DFT results

Ge₃C (Cm, monoclinic) was studied in PET-MAD-S 1.6 (machine-learned potential), where its shear modulus (Hill average) equals 64.82 GPa, its Young's modulus (Hill average) equals 160.6 GPa, its Poisson's ratio (Hill average) equals 0.239, its Vickers hardness (empirical estimate) equals 9.787 GPa, its longitudinal speed of sound in a polycrystal equals 5.786 km/s and its transverse speed of sound in a polycrystal equals 3.390 km/s.
Within EAM (force field), NiPtCo₂ (P4/mmm, tetragonal) is found to have a shear modulus (Hill average) of 58.14 GPa, a Young's modulus (Hill average) of 158.8 GPa, an elastic constant C11 of 235.1 GPa, an elastic constant C12 of 176.3 GPa, an elastic constant C13 of 178.5 GPa and an elastic constant C33 of 241.3 GPa.